Simulation summary

Task: estimate the PBEsol result for the (010) Ti$_{2}$NbN$_{3}$ surface (space group Immm, No. 71) (4.3 Å film) (remark: doubtful: it includes the strain energy of another functional's geometry).
Answer: specific surface energy 1.57 J/m2

Q: What does PBEsol give for the (100) WMoO$_{4}$ surface (space group Cmmm, No. 65) (10.5 Å film)?
A: The D(E) averaged from about 0.2 eV below to about 0.2 eV above E$_{F}$ is 0.411 states/eV per atom.

Task: estimate the PET-OMAD-S (machine-learned potential) result for Sn3GeSb4 (space group P-3m1).
Answer: V/N 27.3 Å³/atom

Task: estimate the HSE06 result for the (010) Al$_{4}$PAs$_{2}$Sb surface (space group Cm, No. 8) (6.1 Å film) (remark: doubtful: the step to a band edge, which was taken from another method's bands, may not hold here).
Answer: EA 4.94 eV

Q: What does LAK give for BaCaPd$_{4}$As$_{4}$ (space group I4/mmm, No. 139)?
A: The calculated band-gap energy is 0.00 eV.

Q: What does PW91 give for the (11$\bar{2}$0) Y$_{2}$In surface (space group P6$_{3}$/mmc, No. 194) (10.6 Å film)?
A: The D(E) averaged from about 0.2 eV below to about 0.2 eV above E$_{F}$ is 1.155 states/eV per atom.

Task: estimate the LDA result for a freestanding sheet of Hf$_{2}$SSe$_{3}$ (space group Pm, No. 6) (3 layers).
Answer: electron effective mass 0.35 m₀

Task: estimate the MACE-MPA-0 (machine-learned potential) result for the point defect Tl$_\text{i}$ (q = 0) in TlInTe$_{5}$ (space group I$\bar{4}$, No. 82) (28-atom cell, from the pure elements).
Answer: ΔE$_{f}$ -0.36 eV

Task: estimate the r²SCAN+rVV10 result for the point defect Pb$_\text{Mo}$ in WMoPt$_{2}$ (space group Pmm2, No. 25) (1 in 8).
Answer: D(E) averaged from about 0.4 eV below to about 0.4 eV above E$_{F}$ 0.584 states/eV per atom

Q: What does PBE+D3(BJ) give for BiSbTe$_{3}$ (space group Cm, No. 8)?
A: The V/N is 32.5 Å³/atom.

Task: estimate the PBE+D3(BJ) result for P substituting for O (next to 3 Sn) in HfSnO4 (space group P-3m1) (1 in 16).
Answer: cell parameter a 3.244 angstrom, unit-cell parameter c 9.758 angstrom, average distance from the impurity site to the 3 nearest atoms 2.582 angstrom and lattice volume change on a per-atom basis 7.432 %

Task: estimate the LDA result for the (11$\bar{2}$0) Hg$_{2}$SeTe surface (space group P3m1, No. 156) (9.1 Å film).
Answer: EA 4.89 eV